Computed values

Compound	Case	Theory	Remark	Result
dissociation of adsorbed ScHI2 into adsorbed ScI2 and H on the Al/Sc-terminated Al3Sc(111) surface	-	r²SCAN+rVV10//rev-vdW-DF2	the same calculation in rev-vdW-DF2 missed its lab check	activation barrier from the adsorbed reactant 0.19 eV
InGaZnO4 in a low-density amorphous state at 5.24 g/cm³	O atom (bonded to 2 In and 1 Zn; 3.39 Å from the defect) at interstitial H (charge -1; as H on metal; nearest metals In at 1.8 Å, In at 1.9 Å, Zn at 2.8 Å, Zn at 3.0 Å and Zn at 3.3 Å)	LAK on r²SCAN geometries	such values missed their lab check; a learned potential made the glass; usually not the lowest form at this charge; includes a lasting rearrangement of the glass	quadrupole coupling C_Q of ¹⁷O 4.44 MHz
rearranged form of amorphous SiO2 with OH, after replacing 4.1 OH per nm² by F	reaction OH(surface) + HF(g) → F(surface) + H2O(g), 1.45 nm² cell	rev-vdW-DF2//r²SCAN+rVV10	not checked against measurements; a rebuilt layer, which a real surface needn't reach; one patch of a glass that a learned potential made	mean reaction energy (from zero up to this coverage) -0.30 eV; mean reaction energy (from 2.8 per nm² up to this coverage) -0.24 eV
the reaction Ti(N(CH3)2)2Cl2* + SiCl3* → Ti(N(CH3)2)2Cl* + SiCl4* on Si-terminated C54-TiSi2(111)	-	RPBE//rev-vdW-DF2	further bonds break past the saddle	activation barrier from the separately adsorbed reactants 1.72 eV